First-principles data

AgBi$_{5}$Ta$_{4}$O$_{18}$ (silver bismuth tantalum oxide) (space group Cm), (010)-oriented surface, slab: large
functional: learned potential, on a structure that it relaxed and DFT didn't
adsorption energy of CO by a learned potential, on a structure that it relaxed and DFT didn't: -0.30 eV

Ni3In2S2 (space group R-3m), (0001) surface
functional: learned potential, on a structure that it relaxed and DFT didn't
adsorption energy of CO by a learned potential, on a structure that it relaxed and DFT didn't: -0.55 eV

Hf$_{2}$Os$_{3}$Ga$_{2}$ intermetallic (space group I4/mmm), (001)-oriented surface, slab: large
functional: learned potential, on a structure that it relaxed and DFT didn't
adsorption energy of CO by a learned potential, on a structure that it relaxed and DFT didn't: -0.63 eV

Rh$_{15}$Pt$_{8}$Sn$_{5}$ intermetallic (space group R$\bar{3}$m), (0001)-oriented surface
functional: learned potential, on a structure that it relaxed and DFT didn't
adsorption energy of CO by a learned potential, on a structure that it relaxed and DFT didn't: -1.17 eV

RhSn intermetallic (space group P6/mmm), (0001)-oriented surface
functional: learned potential, on a structure that it relaxed and DFT didn't
adsorption energy of CO by a learned potential, on a structure that it relaxed and DFT didn't: -1.85 eV

RhAuPb$_{2}$ intermetallic (space group P$\bar{3}$m1), (10$\bar{1}$0)-oriented surface
functional: learned potential, on a structure that it relaxed and DFT didn't
adsorption energy of CO by a learned potential, on a structure that it relaxed and DFT didn't: -1.11 eV

Pt$_{2}$SnGe$_{2}$ (platinum tin germanide) (space group P6$_{3}$/mmc), (10$\bar{1}$0)-oriented surface
functional: learned potential, on a structure that it relaxed and DFT didn't
adsorption energy of CO by a learned potential, on a structure that it relaxed and DFT didn't: -0.51 eV

LiGeVO4 (space group Imma), (110) surface
functional: learned potential, on a structure that it relaxed and DFT didn't
adsorption energy of CO by a learned potential, on a structure that it relaxed and DFT didn't: -0.63 eV